Ni3Zn (Pm-3m, no. 221) by PBEsol+DMFT => theoretical band gap 0.00 eV